Calculated properties

Al/Ni-terminated NiAl(110) with one Ni atom 0.2 Å below the surface replaced by Ti / BEEF-vdW on rescaled rev-vdW-DF2 geometries (remark: the same calculation in rev-vdW-DF2 missed its lab check on pure metals) / reaction energy for substituting Ti for Ni, consuming solid Ti and forming ferromagnetic solid Ni: 1.08 eV / segregation energy relative to the equivalent site 4.2 Å below the surface (negative if this site is favored): -0.50 eV
atomic Co adsorbed on Co/Si-terminated CoSi(100) precovered with 8.5 SiCl per nm², lateral cell area: 1.17 nm² / r²SCAN+rVV10//rev-vdW-DF2 (remark: the same calculation in rev-vdW-DF2 missed its lab check on clean surfaces; the layer rearranges into a higher form than its reference, and a lower one may exist; the energy of spin polarization is rev-vdW-DF2's; the search may have missed a lower arrangement of the layer; the slab's lower magnetic state isn't used) / change in adsorption energy relative to the clean surface (positive = weaker binding): -2.11 eV